Q: What does DFT (r2SCAN) give for Zn$_4$Rh (space group I4/m)?
A: The heat of formation is -0.29 eV atom⁻¹.

Q: What does r2SCAN+rVV10 give for BiAu$_2$Li (space group Cmcm)?
A: The mass density is 12.88 g/cm3, the decomposition energy ΔE$_d$ (compound minus competing phases) is 53 meV/atom, the atomization energy per atom is 3.17 eV atom⁻¹ and the N(E$_F$) is 0.33 per eV per atom.